Computed values

1. CH3CH2OH adsorbed on Mo(110): detailed balance with unit sticking on r2SCAN+rVV10//rev-vdW-DF2 (remark: the same calculation in rev-vdW-DF2 missed its lab check on binding energies) base-10 logarithm of the desorption rate constant in s⁻¹ at 200 °C 5.8, base-10 logarithm of the desorption rate constant in s⁻¹ at 300 °C 7.7, base-10 logarithm of the desorption rate constant in s⁻¹ at 400 °C 8.9
2. amorphous In-Ga-Zn oxide (In:Ga:Zn = 2:1:1), O atom (neighbours Zn at 1.92 Å (which has 4 O), In at 2.03 Å (6 O), In at 2.13 Å (6 O); 3.4 Å from the defect) at an O vacancy (charge 0; the missing O was bonded to 2 In and 2 Zn; nearest metals In at 1.3 Å, In at 1.8 Å, Zn at 2.3 Å, Zn at 2.7 Å and Ga at 3.5 Å), 1 eV broadening, energy scale calibrated to ZnO's measured peak: r2SCAN with half a core hole (remark: such values missed their lab check; a learned potential made the glass; includes a lasting rearrangement of the glass) onset energy of the oxygen K-edge NEXAFS spectrum at the 0.25 Mb level 531.34 eV, O K-edge XAS centroid (528–548 eV) 538.59 eV, O K-edge NEXAFS peak position (1st of 3) 533.4 eV, O K-edge photoabsorption peak location (no. 2 of 3) 539.2 eV, O K-edge XANES peak position (peak 3 of 3) 544.6 eV
3. amorphous HfO2 with 6.7 OH per nm², tetrakis(dimethylamido)hafnium adsorbed on a full inhibitor layer of 1,2,4-triazole (bound by triazole + OH* → C2H2N3* + H2O; 4.2 per nm²), less one molecule per cell,, 1.19 nm² cell: r2SCAN+rVV10 (remark: one patch of a glass that a learned potential made) d_min(Hf_molecule–N_inhibitor) 2.44 Å, precursor Hf height relative to the top of the undisturbed layer (highest heavy atom) 1.7 Å, adsorbate net charge from Bader analysis 0.00 e
4. indium in I4/mmm, No. 139, r2SCAN lattice parameters and atomic positions: hybrid DFT (HSE06) resistivity–mean free path product for transport along a, constant-λ approximation 7.46 ×10⁻¹⁶ Ω m², product of bulk resistivity and electron mean free path for current along c, with constant mean free path 7.12 ×10⁻¹⁶ Ω m², ratio λ/⟨σ⟩ of mean free path to direction-averaged conductivity (constant λ) 7.35 ×10⁻¹⁶ Ω m²
5. niobium in Im-3m, No. 229, lead substitutional: r2SCAN + defect scattering theory dρ_0/dc (c → 0) 5.85 μΩ cm per at.%
6. Al2O3 on In0.5Ga0.5As(110), Al atom (bonded to 4 O at 1.75 to 1.96 Å and 1 As at 2.53 Å; 1.7 Å into the amorphous Al2O3 from the interface) in a stack: PBEsol ΔSCF on HSE06 geometries (remark: atoms' shifts narrowly missed their lab check; one small model of the interface; the alloy is an ordered stand-in; the frozen core made Al's shifts 12% off in test molecules) ΔBE(Al 2p) vs. the amorphous Al2O3 interior mean -0.77 eV, ΔEB(Al 2p, initial state) relative to the amorphous Al2O3 interior mean 0.06 eV, electronic relaxation contribution to the Al 2p BE shift from the average over interior aluminum atoms of the amorphous Al2O3 -0.83 eV
7. reaction IrCp(CO)2* → Ir(cyclo[CCHCHCHCH])(CO)2* + H* on Al/Ir-terminated IrAl(110): RPBE//rev-vdW-DF2 forward activation barrier from the adsorbed reactant 0.90 eV, ETS − E(gas-phase reactant) -0.33 eV
8. isolated neutral Co–Ag diatomic system, lowest unrestricted SCF solution located: scalar-relativistic CCSD(T) (remark: less sure, as one determinant describes the pair poorly; unlike r2SCAN's) 2M_S at R = 1.1 Å 2
9. Ca-substituted polar orthorhombic ZrO2 with Ca on 3.12% of cation sites and 1.56% of the O sites vacant to compensate it, biaxially strained (+2%) (111) film, single Zr31CaO63 SQS, coherent polarization reversal by exchange of the polar and nonpolar spacer layers: r2SCAN+rVV10 (remark: this method missed its lab check; real films switch at far lower fields) intrinsic Ec from the steepest slope of the path (forward) 6.1 MV/cm, intrinsic coercive field from max. dE/dP along the path, backward switching 5.1 MV/cm
10. reaction Co(Me-amd)2* → Co(Me-amd)* + Me-amd* on Al/Co-terminated CoAl(110), Me-amd: N,N'-dimethylacetamidinate: rev-vdW-DF2 (remark: DFT didn't follow the whole path) Co-N separation at the saddle point for the dissociating bond 2.01 Å, magnitude of the imaginary frequency at the transition state in the rigid-slab approximation 153 cm-1, transition-state net Bader charge of the adsorbate -1.16 e, ZPE correction to the forward barrier -0.04 eV
11. nitrogen vacancy near the Al2O3/GaN(0001) interface, 1.5-Å depth in GaN relative to interface 1, (0001) (Ga-polar) GaN face adjoining Al2O3, bonded to 4 Ga atoms: HISS (remark: one site in one model; one charge is only metastable; the defect moves or rebonds away from this site; includes a wider rearrangement of the stack; the same calculation in HSE06 missed its lab check) E(+1/0) − EV, with EV of GaN 4.55 eV
12. gas-phase reaction SnCl2(OMe2) → SnCl2 + Me2O: a collision-limit estimate on ωB97M(2)//PBE0-D3(BJ) (remark: not checked against measurements) upper-bound log10 k(p→∞) at 200 °C, with k in s⁻¹ 9.5, upper-bound log10 k(p→∞) at 300 °C, with k in s⁻¹ 10.9, upper-bound log10 k(p→∞) at 400 °C, with k in s⁻¹ 11.9
13. reactant complex of the gas-phase reaction CoCp(CO) + Si(OH)(NH2)3 → CoH(OSi(NH2)3)Cp(CO), triplet; second reactant: a molecular model of a silanol on nitride; surface modeled: silicon nitride: ωB97X-D3(BJ) scissile H–O bond distance 0.97 Å, H–O Mayer BO (bond cleaved in the reaction) 0.90, d(Co–H) for the bond formed by the reaction 2.61 Å, Mayer bond order for the cobalt–hydrogen bond established in the course of the reaction 0.02, d(Co–O) for the bond formed by the reaction 3.25 Å, Mayer bond order for the cobalt–oxygen bond established in the course of the reaction 0.00
14. gaseous Rh(CH3)Cl2: PBE0-D3(BJ)//ωB97X-D3(BJ) singlet–triplet gap (ES − ET) 18.1 kJ mol⁻¹
15. H-covered diamond(111), reaction H* + H* → H2(g) (recombinative desorption) at two neighbouring top atoms (C-H and C-H), cell area 0.88 nm²: r2SCAN+rVV10 H-H distance at the transition state (a bond that the reaction forms) 0.81 Å, C-H distance at the transition state (a bond that the reaction breaks, shorter of two) 1.97 Å, C-H distance at the transition state (a bond that the reaction breaks, longer of two) 1.99 Å, lower bound on the imaginary frequency of the transition state 631 cm-1
16. polar orthorhombic (Pca21) ZrO2 with Sr on 3.12% of the cation sites and compensating vacancies on 1.56% of the O sites, (001) film at +2% biaxial strain, one quasi-random Zr31SrO63 cell, single domain, axis 1 the long one and 3 along the polarization as counted from fluorite: DFT (PBEsol) (remark: not checked against measurements) e33 piezoelectric coefficient -2.09 C m⁻², e31 piezoelectric coefficient -2.75 C m⁻², e32 piezoelectric coefficient -2.20 C m⁻², e15 piezoelectric coefficient -0.57 C m⁻², e24 piezoelectric coefficient 0.53 C m⁻²
17. H-terminated Si(100)-(2×1) (one H per dimer atom), cell's unreacted Si-H bonds (6, held in place) around the step Si-H* + HfCp(NMe2)3 → Si-Hf(C5H5)(NMe2)2* + HNMe2, 1.2 nm² surface cell: PBEsol Born charges (remark: not checked against measurements; the product may have lower forms; rough, from few k-points) combined infrared band strength of their stretches following the step, for polarisation normal to the surface 58 km/mol
18. the gas-phase dissociative electron attachment e⁻ + SiMeF → SiMe + F⁻: PBE0-D3(BJ)//ωB97X-D3(BJ) (remark: not checked against measurements) 0 K thermochemical threshold energy 2.88 eV
19. HfZrO4 in P-1, Br on O's site, an ordered alloy, on the 2i site with 1 Hf + 2 Zr + 1 O neighbours at a mean 2.20 Å: r2SCAN with HSE06 band edges + a polaron self-interaction correction (remark: this method missed its lab check on levels) zero-phonon transition energy for hole capture by the q = 0 defect 4.60 eV, reorganisation energy λ for hole capture by a centre of charge 0 0.76 eV, avg. phonon energy (h⁺ capture at q = 0) 65 meV, S (Huang–Rhys, lower bound) for h⁺ capture at q = 0 11.7, classical barrier ΔEb for non-radiative hole capture in the 0 charge state 4.89 eV, luminescence band width at 300 K for capture of a hole by the defect with charge 0 0.56 eV
20. F⁻ formation from gas-phase GaHFCl⁻ by neutral loss of GaHCl: ωB97M-V//ωB97X-D3(BJ) (remark: not checked against measurements) fragmentation energy at 0 K 3.21 eV
21. m-zirconium dioxide, interstitial oxygen, charge 0, at a 3-fold site of O, C1 symmetry, local vibrational mode: the only one, mainly a stretch of O-O: HSE06 at r2SCAN's lattice (remark: its lab check passed, but had no case like this) mode frequency (harmonic) 1008 cm-1
22. an isolated pair of neutral O and Ar atoms, lowest electronic state found, head-on collision, by centre-of-mass energy: scalar-relativistic LDA (remark: not checked against measurements) closest-approach distance at 1 eV 1.448 Å, closest-approach distance at 3 eV 1.299 Å, closest-approach distance at 10 eV 1.120 Å, closest-approach distance at 30 eV 0.944 Å, closest-approach distance at 100 eV 0.743 Å, closest-approach distance at 300 eV 0.552 Å
23. reaction 5 Al(CH3CH(CH2)CH3)3(g) + TaF5(g) → Ta(s) + 5 Al(CH3CH(CH2)CH3)2F(g) + 5/2 CH3CH(CH3)CH3(g) + 5/2 CH3C(CH2)CH3(g): rev-vdW-DF2 (remark: this method missed its lab check, putting depositions too far uphill) reaction energy from total electronic energies -1.75 eV, thermodynamic driving force as ΔG of reaction at 200 °C, each gas at 1 bar -5.14 eV, thermodynamic driving force as ΔG of reaction at 300 °C, each gas at 1 bar -5.82 eV, thermodynamic driving force as ΔG of reaction at 400 °C, each gas at 1 bar -6.49 eV
24. fragmentation of an isolated LaCl3(NH3) molecule into LaCl3⁻ and NH3 upon electron attachment: r2SCAN-D4//ωB97X-D3(BJ) (remark: not checked against measurements) 0 K thermochemical threshold energy -0.29 eV